Simulation summary

According to rev-vdW-DF2, HfZrNi$_4$ in F$\bar{4}$3m has a DOS within ~0.4 eV of E$_F$ of 0.946 states/eV per atom.